DFT results

1. α-Zr: DFT (LDA) a 3.139 Å, cell length c 5.075 Å, crystallographic density D_x 6.994 g/cc, mean NN distance 3.118 Å [experimental value: a = 3.23, c = 5.14 Å (α), density = 6.51 g/cm³]
2. ordered Nb0.5Ta0.5C (space group No. 123): DFT (r2SCAN) min. optical phonon freq. at Γ (imag. as negative) 181.4 cm⁻¹